{"compound": "Ir3NiGe2Si2", "space_group": "Pm", "method": "PET-OMat-S (machine-learned potential)", "GH [GPa]": 67.27, "VRH-averaged elastic modulus E [GPa]": 178.7}
{"compound": "B4 ZnO", "method": "DFT (PBE)", "GH [GPa]": 40.22, "VRH-averaged elastic modulus E [GPa]": 109.2, "second-order elastic constant C11 [GPa]": 184.5, "second-order elastic constant C12 [GPa]": 106.0, "second-order elastic constant C13 [GPa]": 91.67, "experiment": "shear modulus 47 GPa, Young's modulus 125 GPa (ceramic, approximate, extrapolated to zero porosity, ultrasonic velocity), C11 209.7 GPa (single crystal), C12 120 GPa (zincite, single crystal, 298 K), C13 105.1 GPa (single crystal)"}
{"compound": "ordered Mg0.4Zn0.6S0.8Se0.2", "space_group": "R3m", "method": "PET-MAD-S 1.6+D3(BJ) (machine-learned potential)", "GH [GPa]": 26.06, "VRH-averaged elastic modulus E [GPa]": 69.17, "second-order elastic constant C11 [GPa]": 104.6, "second-order elastic constant C12 [GPa]": 52.06, "second-order elastic constant C13 [GPa]": 42.38, "second-order elastic constant C33 [GPa]": 117.7}
{"compound": "ordered CuAl0.5Ga0.5O2", "space_group": "Imm2", "method": "SevenNet-0 (machine-learned potential)", "GH [GPa]": 57.43, "VRH-averaged elastic modulus E [GPa]": 154.1, "νH": 0.341, "isotropic aggregate VP [km/s]": 6.561, "speed of sound (shear waves, polycrystal) [km/s]": 3.222, "Debye temperature from elastic wave velocities [K]": 487.4}
{"compound": "Mn", "space_group": "Im-3m", "method": "MACE-MPA-0 (machine-learned potential)", "remark": "not the ground state", "GH [GPa]": 77.23, "VRH-averaged elastic modulus E [GPa]": 189.3, "second-order elastic constant C11 [GPa]": 161.3, "second-order elastic constant C12 [GPa]": 91.64, "second-order elastic constant C44 [GPa]": 130.5, "experiment": "Mn (I-43m): shear modulus 79.43 GPa, Young's modulus 201 GPa (293 K)"}
{"compound": "ScLuF6", "space_group": "P2/m", "method": "PET-MAD-S 1.6 (machine-learned potential)", "GH [GPa]": 43.29, "VRH-averaged elastic modulus E [GPa]": 112.8, "νH": 0.303, "isotropic aggregate VP [km/s]": 5.324, "speed of sound (shear waves, polycrystal) [km/s]": 2.832, "Debye temperature from elastic wave velocities [K]": 402.3}
{"compound": "MnCoB2", "space_group": "P2_1/m", "method": "MACE-MPA-0 (machine-learned potential)", "remark": "not the ground state", "GH [GPa]": 148.2, "VRH-averaged elastic modulus E [GPa]": 361.4, "νH": 0.220, "isotropic aggregate VP [km/s]": 7.536, "speed of sound (shear waves, polycrystal) [km/s]": 4.517, "Debye temperature from elastic wave velocities [K]": 752.0}
{"compound": "FeReS4", "space_group": "P2/m", "method": "PET-OMat-S (machine-learned potential)", "GH [GPa]": 100.2, "VRH-averaged elastic modulus E [GPa]": 243.4}
{"compound": "ordered Sc0.5Al0.25Ga0.25N", "space_group": "Cm", "method": "PET-OMat-S (machine-learned potential)", "GH [GPa]": 120.6, "VRH-averaged elastic modulus E [GPa]": 300.8}
{"compound": "Ti2Al3C4", "space_group": "P6_3/mmc", "method": "PET-OMAD-S (machine-learned potential)", "GH [GPa]": 141.2, "VRH-averaged elastic modulus E [GPa]": 342.1, "second-order elastic constant C11 [GPa]": 398.0, "second-order elastic constant C12 [GPa]": 155.2, "second-order elastic constant C13 [GPa]": 85.66, "second-order elastic constant C33 [GPa]": 345.2}
{"compound": "In2AlP3", "space_group": "I-4m2", "method": "DFT (PBEsol)", "GH [GPa]": 35.70, "VRH-averaged elastic modulus E [GPa]": 91.85, "second-order elastic constant C11 [GPa]": 127.6, "second-order elastic constant C12 [GPa]": 32.47, "second-order elastic constant C13 [GPa]": 55.87}
{"compound": "In4AlN2Sb3", "space_group": "R3m", "method": "PET-MAD-S 1.6 (machine-learned potential)", "GH [GPa]": 21.11, "VRH-averaged elastic modulus E [GPa]": 56.59, "second-order elastic constant C11 [GPa]": 80.61, "second-order elastic constant C12 [GPa]": 43.44, "second-order elastic constant C13 [GPa]": 42.69, "second-order elastic constant C33 [GPa]": 121.2}
{"compound": "TaWC", "space_group": "P3m1", "method": "PET-OMat-S (machine-learned potential)", "GH [GPa]": 126.3, "VRH-averaged elastic modulus E [GPa]": 327.7, "second-order elastic constant C11 [GPa]": 446.5, "second-order elastic constant C12 [GPa]": 149.3, "second-order elastic constant C13 [GPa]": 193.3, "second-order elastic constant C33 [GPa]": 462.8}
{"compound": "LaLu5Al2O12", "space_group": "Cm", "method": "SevenNet-0 (machine-learned potential)", "GH [GPa]": 59.68, "VRH-averaged elastic modulus E [GPa]": 156.7, "νH": 0.313, "isotropic aggregate VP [km/s]": 5.199, "speed of sound (shear waves, polycrystal) [km/s]": 2.715, "Debye temperature from elastic wave velocities [K]": 385.4}
{"compound": "FePt4Ni3", "space_group": "P4mm", "method": "EAM (force field)", "GH [GPa]": 58.47, "VRH-averaged elastic modulus E [GPa]": 160.8, "second-order elastic constant C11 [GPa]": 283.5, "second-order elastic constant C12 [GPa]": 185.2, "second-order elastic constant C13 [GPa]": 195.6, "second-order elastic constant C33 [GPa]": 226.4}
{"compound": "ordered Cd0.5Hg0.5I2", "space_group": "C2/m", "method": "PBE+D3(BJ)", "GH [GPa]": 7.18, "VRH-averaged elastic modulus E [GPa]": 18.97, "νH": 0.321}